{"formula": "a-Si0.39Sr0.39Mg0.22O1.39", "xc": "r²SCAN", "remark": "a learned potential made the glass", "formation energy [eV/atom]": -3.103}
{"formula": "a-As11Ge14Se65Si10", "xc": "HSE", "remark": "a learned potential made the glass", "calculated Eg excluding tail states [eV]": 2.49}
{"formula": "a-La0.74Al0.15Zr0.06Hf0.05O1.555", "xc": "r2SCAN+rVV10", "remark": "a learned potential made the glass", "density [g/cm^3]": 6.051, "Young's modulus [GPa]": 84.9, "mean number of nearest neighbours around a cation": 6.22, "bond length (mean) [Å]": 2.361, "formation energy [eV/atom]": -3.65}
{"formula": "a-Zn0.73Hf0.2Ga0.07O1.235", "xc": "r2SCAN with HSE06's shift", "remark": "a learned potential made the glass", "n at 633 nm": 1.993}
{"formula": "a-Si0.62Ca0.29P0.09O1.755", "xc": "r2SCAN+rVV10", "remark": "a learned potential made the glass", "density [g/cm^3]": 2.592, "Young's modulus [GPa]": 63.5, "mean number of nearest neighbours around a cation": 4.59, "bond length (mean) [Å]": 1.904, "formation energy [eV/atom]": -3.05}
{"formula": "a-Zr0.66La0.23Ti0.11O1.885", "xc": "r2SCAN+rVV10", "remark": "a learned potential made the glass", "density [g/cm^3]": 5.460, "Young's modulus [GPa]": 111, "mean number of nearest neighbours around a cation": 6.41, "bond length (mean) [Å]": 2.203, "formation energy [eV/atom]": -3.67}
{"formula": "a-Sn0.58Ga0.3W0.12O1.97", "xc": "r²SCAN", "remark": "a learned potential made the glass", "low-frequency dielectric constant": 13.8}
{"formula": "a-Al0.37Si0.34B0.29OxNy (N/(N+O) = 0.24)", "xc": "r2SCAN with HSE06's shift", "remark": "a learned potential made the glass", "calculated E_Tauc [eV]": 5.63, "n at 633 nm": 1.658}